Simulation summary

## YInGaAlN4 (space group Pm)
TPSS results
remark: doubtful: it includes the strain energy of another functional's geometry
alloy formation enthalpy from the Pmm2 parent compounds YGa2AlN4 and YIn2AlN4: 0.472 meV per atom